Computed values

When rhombohedral HgCdSSe (R3m, #160) (-1.5% [0001] uniaxial strain) is calculated with r²SCAN, the E_strain is 1.226 meV per atom and the stress along the uniaxial loading direction (positive for tension) is -0.898 GPa. When beta-GaN ((001) plane strained biaxially by +0.8%) is calculated with MACE-MPA-0 (machine-learned potential), the E_strain is 0.992 meV per atom and the average of the two in-plane principal stresses (tension taken as positive) is 1.693 GPa. When ScLuTi2O6 (P-3m1) (+1.6% biaxial strain in the (10-10) plane) is calculated with SevenNet-l3i5 (machine-learned potential), the E_strain is 4.655 meV per atom and the average of the two in-plane principal stresses (tension taken as positive) is 3.827 GPa. We ran GFN1-xTB (tight binding) on willemite-II Si3N4 (uniaxially strained by +3% along [001], zero transverse strain) and found that its E_strain is 8.972 meV per atom and its stress along the uniaxial loading direction (positive for tension) is 9.091 GPa. When NiSi2 (Fm-3m) (+2% biaxial strain in the (111) plane) is calculated with PBE (remark: doubtful), the E_strain is 7.588 meV per atom. When monoclinic Ge2Sb2S5 (Cm, #8) ((001) plane strained biaxially by +2%) is calculated with r²SCAN, the E_strain is 3.094 meV per atom and the average of the two in-plane principal stresses (tension taken as positive) is 0.876 GPa. We ran PBEsol on tetragonal GaInCu2Se4 (I-4, #82) ([001], [100] shear strain component = +1.5%) and found that its E_strain is 0.541 meV per atom and its shear stress is 0.516 GPa. We ran PBEsol on orthorhombic SnAg2BaS4 (I222, #23) ((001) plane strained biaxially by -0.5%) and found that its E_strain is 0.362 meV per atom and its average of the two in-plane principal stresses (tension taken as positive) is -0.429 GPa.